| Formula | Symmetry | System | Theory | Remark | Result | measured |
|---|---|---|---|---|---|---|
| CdPd2Zn | No. 225 | - | MACE-MPA-0 (machine-learned potential) | - | lowest optical phonon at the zone centre (negative if imaginary) 114.1 cm⁻¹ | - |
| La4Al2O | I4/mmm | +1.2% shear strain between [110] and [001] | DFT-PBEsol | - | density of states within about 0.2 eV of the Fermi level 0.961 states/eV per atom; energy relative to the unstrained cell 0.044 meV/atom; shear stress 0.036 GPa | - |
| Sn2ZrS4Te2 | No. 164 | under 2 GPa | HSEsol | - | calculated band gap 0.00 eV | - |
| Mg3SSeTe | No. 44 | - | DFT (r2SCAN) | doubtful: it includes the strain energy of another functional's geometry | formation energy -1.37 eV per atom | - |
| CaIrO3-type magnesium metasilicate | - | -2% equibiaxial strain in (001) | hybrid DFT (HSE06) | - | onset of strong absorption (10 per μm) 9.003 eV; reflectance at 589 nm 6.752 %; refractive index at 589 nm 1.702; extinction coefficient at 589 nm 0.000; refractive index at 193 nm 1.819; extinction coefficient at 193 nm 0.000 | unstrained MgSiO3 (enstatite (orthorhombic)): refractive index 1.65 (at 589 nm, single value) |
| V2SSe3 | Pmm2 | - | HSE06+D3(BJ) | - | largest spin moment on one atom 1.318 μB | - |
| C7H8N4Se | P21 | - | rVV10 | - | shear modulus (Hill average) 5.46 GPa; Young's modulus (Hill average) 14.39 GPa; Poisson's ratio (Hill average) 0.318 | - |
| BaCa2Sn | Cmcm | - | hybrid DFT (HSE06) | - | formation energy -0.52 eV per atom | - |